First-principles data

With rev-vdW-DF2, we obtain for ScBN$_{2}$ [Amm2] (on the lattice of AlBN2) an average nearest-neighbor distance of 1.541 angstrom and a Sc-site bond length averaged over the 3 nearest neighbours of 1.837 angstrom.
Calculations on TaWN$_{2}$ [Pmm2] (+1% biaxial strain in the (010) plane, other dimensions held) with PBEsol yield an average nearest-neighbor distance of 2.209 angstrom, a shortest W–X distance (X in the first shell) of 2.203 angstrom and a maximum first-shell W–neighbour separation r$_{max}$ of 2.219 angstrom.
With r2SCAN, we obtain for copper thiophosphate [Pm] (+1.6% biaxial strain in the (001) plane, other dimensions held) an average nearest-neighbor distance of 2.187 angstrom, a shortest Cu–X distance (X in the first shell) of 2.231 angstrom and a maximum first-shell Cu–neighbour separation r$_{max}$ of 2.399 angstrom.
Calculations on Ge2Sb2Te5 [Cm] (-3% biaxial strain in the (001) plane, other dimensions held) with PBEsol yield an average nearest-neighbor distance of 2.848 angstrom, a shortest Ge–X distance (X in the first shell) of 2.757 angstrom and a maximum first-shell Ge–neighbour separation r$_{max}$ of 3.155 angstrom.
Calculations on silver plumbite [C2/c] (-3% uniaxial strain along [100], other dimensions held) with PBE yield an average nearest-neighbor distance of 2.126 angstrom, a shortest Pb–X distance (X in the first shell) of 2.267 angstrom and a maximum first-shell Pb–neighbour separation r$_{max}$ of 2.464 angstrom.
Calculations on Al$_{3}$P$_{2}$Sb [P3m1] (on the lattice of Ga3P2Sb) with PBE yield an average nearest-neighbor distance of 2.430 angstrom and an Al-site bond length averaged over the 4 nearest neighbours of 2.493 angstrom.
Calculations on ordered In$_{0.5}$Al$_{1.5}$O$_{3}$ [R3] (on the lattice of GaAl3O6) with PBE yield an average nearest-neighbor distance of 1.869 angstrom and an In-site bond length averaged over the 6 nearest neighbours of 2.156 angstrom.
With r2SCAN, we obtain for PbCdTe2 [R-3m] (+2.4% uniaxial strain along [0001], other dimensions held) an average nearest-neighbor distance of 3.134 angstrom, a shortest Te–X distance (X in the first shell) of 3.086 angstrom and a maximum first-shell Te–neighbour separation r$_{max}$ of 3.278 angstrom.
With PBEsol, we obtain for ordered Mg$_{0.5}$Zn$_{0.5}$S$_{0.625}$Se$_{0.375}$ [R3m] (-3% biaxial strain in the (0001) plane, other dimensions held) an average nearest-neighbor distance of 2.350 angstrom, a shortest S–X distance (X in the first shell) of 2.281 angstrom and a maximum first-shell S–neighbour separation r$_{max}$ of 2.409 angstrom.
With LDA, we obtain for ordered HgSe$_{0.4}$Te$_{0.6}$ [R-3m] (on the lattice of Cd5Se2Te3) an average nearest-neighbor distance of 2.875 angstrom and a Hg-site bond length averaged over the 6 nearest neighbours of 2.902 angstrom.
Calculations on BaF2 [Fm-3m] (on the lattice of SrF2) with PBE yield an average nearest-neighbor distance of 2.539 angstrom and a Ba-site bond length averaged over the 8 nearest neighbours of 2.539 angstrom.
Calculations on In$_{3}$SbAs$_{2}$ [P3m1] with PBE yield an average nearest-neighbor distance of 2.700 angstrom, a lattice parameter along the a axis of 4.469 angstrom, a lattice parameter c of 10.96 angstrom and an In-site bond length averaged over the 4 nearest neighbours of 2.739 angstrom.
With PBEsol, we obtain for a sheet of niobium disulfide an average nearest-neighbor distance of 2.461 angstrom, a distance between the outermost atomic planes of 3.114 angstrom, a lattice parameter along the a axis of 3.301 angstrom and a Nb-site bond length averaged over the 6 nearest neighbours of 2.461 angstrom.
Calculations on CdGeI$_{4}$ [Pm] (-2.25% uniaxial strain along [010], other dimensions held) with PBE+D3(BJ) yield an average nearest-neighbor distance of 2.985 angstrom, a shortest I–X distance (X in the first shell) of 2.983 angstrom and a maximum first-shell I–neighbour separation r$_{max}$ of 3.016 angstrom.
Calculations on CoPdB [Ima2] (on the lattice of CoNiB) with PBEsol yield an average nearest-neighbor distance of 2.056 angstrom and a Pd-site bond length averaged over the 15 nearest neighbours of 2.437 angstrom.
With PBEsol, we obtain for PbGeSiN$_{4}$ [I2$_{1}$2$_{1}$2$_{1}$] (on the lattice of SnGeSiN4) an average nearest-neighbor distance of 1.803 angstrom and a Pb-site bond length averaged over the 4 nearest neighbours of 2.111 angstrom.
With r2SCAN, we obtain for a sheet of ordered W$_{0.5}$Mo$_{0.5}$S$_{2}$ (+2% uniaxial strain in its plane, at right angles to a shortest lattice vector, other dimensions held) an average nearest-neighbor distance of 2.411 angstrom, a distance between the outermost atomic planes of 3.093 angstrom, a shortest S–X distance (X in the first shell) of 2.410 angstrom and a maximum first-shell S–neighbour separation r$_{max}$ of 2.434 angstrom.
With PBEsol, we obtain for PbGeCSi [Pm] (+1.5% biaxial strain in the (001) plane, other dimensions held) an average nearest-neighbor distance of 2.093 angstrom, a shortest Ge–X distance (X in the first shell) of 2.373 angstrom and a maximum first-shell Ge–neighbour separation r$_{max}$ of 2.505 angstrom.
Calculations on hafnium silicate [I-4m2] (on the lattice of HfTiO4) with PBE yield an average nearest-neighbor distance of 1.911 angstrom and a Si-site bond length averaged over the 6 nearest neighbours of 1.926 angstrom.
With LDA, we obtain for SnGe3 [P3m1] (+1% uniaxial strain along [0001], other dimensions held) an average nearest-neighbor distance of 2.514 angstrom, a shortest Ge–X distance (X in the first shell) of 2.453 angstrom and a maximum first-shell Ge–neighbour separation r$_{max}$ of 2.640 angstrom.
Calculations on C15b Laves phase MgCu$_{4}$Sn (+2% uniaxial strain along [110], other dimensions held) with r2SCAN yield an average nearest-neighbor distance of 2.609 angstrom, a shortest Sn–X distance (X in the first shell) of 2.895 angstrom and a maximum first-shell Sn–neighbour separation r$_{max}$ of 3.060 angstrom.
With PBEsol, we obtain for a sheet of SnAsSe3 (+4.8% uniaxial strain in its plane, at right angles to a shortest lattice vector, other dimensions held) an average nearest-neighbor distance of 2.480 angstrom, a distance between the outermost atomic planes of 3.555 angstrom, a shortest Se–X distance (X in the first shell) of 2.375 angstrom and a maximum first-shell Se–neighbour separation r$_{max}$ of 2.400 angstrom.
With PBEsol, we obtain for w-BN [P63mc] (+1.6% biaxial strain in the (10-10) plane, other dimensions held) an average nearest-neighbor distance of 1.565 angstrom, a shortest B–X distance (X in the first shell) of 1.565 angstrom and a maximum first-shell B–neighbour separation r$_{max}$ of 1.601 angstrom.
Calculations on cadmium metastannate [C2/m] (+2% biaxial strain in the (001) plane, other dimensions held) with LDA yield an average nearest-neighbor distance of 2.052 angstrom, a shortest O–X distance (X in the first shell) of 1.975 angstrom and a maximum first-shell O–neighbour separation r$_{max}$ of 2.231 angstrom.
Calculations on Al2BiSe4 [P4/nnc] (on the lattice of Ga2BiSe4) with r2SCAN yield an average nearest-neighbor distance of 2.487 angstrom and an Al-site bond length averaged over the 4 nearest neighbours of 2.408 angstrom.
With PBEsol, we obtain for a sheet of TaMoS$_{2}$Se$_{2}$ (+2% biaxial strain in its plane) an average nearest-neighbor distance of 2.463 angstrom, a distance between the outermost atomic planes of 3.252 angstrom, a shortest Ta–X distance (X in the first shell) of 2.450 angstrom and a maximum first-shell Ta–neighbour separation r$_{max}$ of 2.602 angstrom.
With PBE, we obtain for Mg$_{5}$CdO$_{6}$ [C2/m] (on the lattice of Mg5ZnO6) an average nearest-neighbor distance of 2.064 angstrom and a Cd-site bond length averaged over the 6 nearest neighbours of 2.244 angstrom.
With PBE, we obtain for rock-salt HfN [Fm-3m] (remark: doubtful) an average nearest-neighbor distance of 2.267 angstrom and a Hf-site bond length averaged over the 6 nearest neighbours of 2.267 angstrom.
Calculations on SrMn$_{2}$O$_{4}$ [C2/c] (+1.5% uniaxial strain along [100], other dimensions held) with PBE yield an average nearest-neighbor distance of 1.987 angstrom, a shortest Mn–X distance (X in the first shell) of 1.889 angstrom and a maximum first-shell Mn–neighbour separation r$_{max}$ of 1.905 angstrom.
Calculations on MoSi4C5 [P3m1] (+2.4% uniaxial strain along [11-20], other dimensions held) with PBEsol yield an average nearest-neighbor distance of 1.910 angstrom, a shortest C–X distance (X in the first shell) of 1.894 angstrom and a maximum first-shell C–neighbour separation r$_{max}$ of 2.096 angstrom.
With PBEsol, we obtain for a sheet of Sn2CrWTe6 an average nearest-neighbor distance of 2.739 angstrom, a distance between the outermost atomic planes of 3.440 angstrom, a lattice parameter along the a axis of 6.978 angstrom and a Sn-site bond length averaged over the 4 nearest neighbours of 2.825 angstrom.
With PBE, we obtain for PbFCl [P6$_{3}$/mmc] (+1% uniaxial strain along [0001], other dimensions held) an average nearest-neighbor distance of 2.720 angstrom, a shortest Pb–X distance (X in the first shell) of 2.458 angstrom and a maximum first-shell Pb–neighbour separation r$_{max}$ of 2.458 angstrom.